Hf2GeSiO8 [#12] by DFT-PBE => volume 11 Å³/atom
Mg2AsBr [#166] by SevenNet-0 (machine-learned potential) => volume 23 Å³/atom